Computed values

We ran LAK on r2SCAN geometries on an O atom (bonded to 1 In, 1 Ga and 2 Zn; 2.83 Å from the defect) at an O vacancy with one H 2.2 Å away (charge -1; as H on metal; the missing O was bonded to 1 In, 1 Ga and 2 Zn; the metals nearest to the vacant site are Ga at 1.7 Å, Zn at 1.8 Å, Zn at 2.3 Å, In at 2.4 Å and Zn at 2.9 Å) in a-InGaZnO4 model prepared by cooling at 3 K/ps (remark: such values missed their lab check; a learned potential made the glass; metals trap two of the electrons, and in HSE06 such forms are almost never as stable as charge +1; the sign means little, as η is near 1) and found that its C_Q (e²qQ/h) of ¹⁷O is -1.35 MHz.

We ran RPBE on OH adsorbed on the clean TaC(100) surface (molecularly adsorbed at 0.78 per nm²) and found that its minimum O-Ta distance between adsorbate O and surface Ta is 1.96 Å.